First-principles data

Q: What does r2SCAN meta-GGA give for Rb$_{2}$CN$_{2}$ in C2/m?
A: The nearest-neighbour C–N distance is 1.24 Å and the nearest-neighbour Rb–N distance is 2.94 Å.

Q: What does r2SCAN meta-GGA give for Sc$_{6}$Fe$_{5}$Al$_{7}$ in P6$_{3}$/mcm?
A: The average partial charge on scandium by Bader partitioning is 1.44 e, the average partial charge on iron by Bader partitioning is -1.69 e and the average partial charge on aluminum by Bader partitioning is -0.03 e.

Task: estimate the r2SCAN meta-GGA result for ScMo$_{5}$ in C2/m.
Answer: R(450 nm) 57 %, R(550 nm) 61 %, R(633 nm) 63 % and R(650 nm) 63 %

Q: What does r²SCAN+rVV10 shifted to the HSE06 gap give for Cs$_{2}$Hg$_{2}$I$_{4}$Br$_{2}$·H$_{2}$O in Pc?
A: The n (λ = 589 nm, E at 33° to c) is 1.96, the refractive index n$_{b}$ at 589 nm is 2.06 and the refractive index at 589 nm in a direction 30° from the a axis is 2.30.

Task: estimate the r2SCAN meta-GGA result for Zr$_{2}$TiPt$_{9}$ in P4/mmm (remark: metallic, and in good metals electrons carry most of the heat).
Answer: ratio of bulk modulus to shear modulus 2.16, longitudinal sound velocity v$_{L}$ 4.80 km/s, transverse speed of sound 2.57 km/s, v$_{m}$ 2.87 km/s, Debye temperature 340 K and minimal lattice thermal conductivity (k$_{min}$) 0.88 W m⁻¹ K⁻¹

Q: What does r2SCAN meta-GGA give for NbCuZn in P21/m?
A: The imaginary dielectric function ε$_{2}$ (interband only) at 0.5 eV is 86, the imaginary dielectric function ε$_{2}$ (interband only) at 0.75 eV is 63, the imaginary dielectric function ε$_{2}$ (interband only) at 1 eV is 46, the imaginary dielectric function ε$_{2}$ (interband only) at 1.25 eV is 35, the imaginary dielectric function ε$_{2}$ (interband only) at 1.5 eV is 26 and the imaginary dielectric function ε$_{2}$ (interband only) at 2 eV is 20.

Task: estimate the r2SCAN meta-GGA result for Sr$_{3}$Pt$_{7}$Sn$_{2}$ in R$\bar{3}$m.
Answer: imaginary dielectric function ε$_{2}$ (interband only) at 0.5 eV 66, imaginary dielectric function ε$_{2}$ (interband only) at 0.75 eV 51, imaginary dielectric function ε$_{2}$ (interband only) at 1 eV 45, imaginary dielectric function ε$_{2}$ (interband only) at 1.25 eV 38, imaginary dielectric function ε$_{2}$ (interband only) at 1.5 eV 25 and imaginary dielectric function ε$_{2}$ (interband only) at 2 eV 15

Q: What does r2SCAN meta-GGA give for GaNb$_{2}$S$_{4}$ in Imm2?
A: The imaginary dielectric function ε$_{2}$ (interband only) at 3 eV is 13 and the imaginary dielectric function ε$_{2}$ (interband only) at 5 eV is 12.